First-principles data

TASK predicts that In on Al's site near the interface of Al2O3 on As-terminated In0.5Ga0.5As(001) (a-Al$_2$O$_3$, 0.4 Å from interface 1 = upper As-terminated In$_{0.5}$Ga$_{0.5}$As(001) surface in contact with Al$_2$O$_3$, 4×O coordination) (remark: one site in one model; a metastable level in HSE06; includes a wider rearrangement of the stack; not converged with the cell's size; the same calculation in HSE06 missed its lab check) has a transition level above valence band of In0.5Ga0.5As (0/-1) of 0.80 eV and a transition level above valence band of In0.5Ga0.5As (-1/-2) of 0.00 eV.